Computed values

| Crystal | Space group | Case | Method | Remark | Result |
|---|---|---|---|---|---|
| ordered Cd0.4Hg0.4Zn0.2S (010) surface | Cm | 6.1 Å film | r²SCAN | - | VBM depth below vacuum 6.0 eV |
| Fe3Co5 | P3m1 | - | HSE | - | density of states within about 0.2 eV of the Fermi energy 0.324 states/eV per atom; spin polarisation in the vicinity of the Fermi level -40.69 %; largest on-site spin moment 2.989 Bohr magnetons |
| B6NP5 | P-62m | - | evGW0@r2SCAN | - | calculated electronic band gap 1.0 eV |
| C6Si4TaTi | P3m1 | neutral titanium vacancy, 48-atom cell | optB88-vdW | - | density of states within about 0.4 eV of the Fermi energy 0.225 states/eV per atom |
| IrAlO4 | P21/c | - | LDA | doubtful: it includes the strain energy of another functional's geometry | E_form -2.1 eV atom⁻¹ |
| LuO3Y | R-3 | - | MACE-MPA-0 (machine-learned potential) | - | bulk modulus 146 GPa |
| ordered ZrS0.4Se1.6 | C2/m | - | HSE06+D3(BJ) | - | calculated largest energy gap near the Fermi level 1.044 eV; calculated electronic gap between occupied and empty levels 1.044 eV |
| Y3Ga2SnGe | Cm | - | HSEsol | - | calculated electronic band gap 0.0 eV |